* F/a-HfO2 at 6.7 F atoms nm⁻², surface Hf atom (bonded to 3 O and 3 F, and to F of the adsorbate; 2.7 Å below the adsorbate-free surface's top heavy atom) beside intact adsorbed XeF2, surface coverage 0.84 nm⁻²: HSE06 ΔSCF on r2SCAN+rVV10 geometries (remark: its lab check passed, but had no case like this; one small patch, and a learned potential made the glass; the surface is metastable, as it has a lower form; at best metastable, as a reacted form is lower; less sure for a transition metal in a compound) core-level Hf 4f7/2 binding-energy shift (relative to the substrate's own line) 0.87 eV